heavily N-doped Si3Ge (P-4m2) with 2.08% substitution on the Ge sublattice (2.5×10²⁰ cm⁻³), ordered alloy, neutral dopant supercell, cell not relaxed after doping (undoped r2SCAN lattice), m site, no spin-orbit by LAK on r2SCAN geometries (remark: not checked against measurements; another form is close in energy, and other methods may prefer it) -> energy of the conduction valley at 0.33 of the way from Γ to Z relative to the band edge (undoped host) 0.156 eV, change on doping in the energy of the conduction valley at 0.33 of the way from Γ to Z relative to the band edge 0.051 eV